{"compound": "bare tetragonal SrTiO3(001), TiO2-ended", "system": "ordered monolayer of the amine C18H39N (R-NH2 → RNH2*, R = octadecyl), 4.95 molecules per nm², 3 per cell", "method": "rev-vdW-DF2", "remark": "this kind of calculation missed its lab check; such tilts were far too large", "mean tilt of the tails from the surface normal [degrees]": 31.7}
{"compound": "the reaction CCHCH2O* → CCHCHO* + H* on Pt(111)", "method": "RPBE//rev-vdW-DF2", "remark": "not checked against measurements", "reaction energy (each species adsorbed separately) [eV]": -0.52}
{"compound": "amorphous indium gallium oxide with an atomic In:Ga ratio of 1:1", "system": "O atom (bonded to 2 In and 1 Ga at 1.81 to 2.23 Å), melt-quench model no. 8, without defects", "method": "r²SCAN", "remark": "such values missed their lab check; a learned potential made the glass", "quadrupole coupling C_Q of ¹⁷O [MHz]": 4.08, "field-gradient asymmetry η": 0.22}
{"compound": "4H-silicon carbide", "system": "defect pair of B incorporated on the C sublattice and F in an interstitial position, 4H polytype, charge -1, spin 1/2, on the quasi-cubic site of C, about Cs symmetry, nucleus: C with 4 Si at 1.88 to 1.90 Å, 3.04 Å from the atom with the most spin, mean of 2 alike", "method": "DD-PBE0 on HSE06 geometries", "remark": "this charge is never the stable one", "isotropic ¹³C hyperfine coupling a [MHz]": 9.82, "axial ¹³C hyperfine coupling b (A∥ = a + 2b) [MHz]": 2.90, "net spin on the atom (in its Voronoi cell) [electrons]": 0.025}